Simulation summary

fluorinated monoclinic HfO2(-111), with 18.3 F per nm², one impact of a neutral 50 eV Ar atom, incident along the normal, aimed at a point 0.1 Å from the middle of the widest gap between the top atoms, on a line that passes 1.73 Å from F 1.0 Å above the top and 1.85 Å from F 0.3 Å above the top, slab at 0 K, at the moment of the greatest force on the projectile | r2SCAN molecular dynamics (remark: the total energy wasn't well conserved; one trajectory, not a mean) | kinetic energy of the projectile: 6.66 eV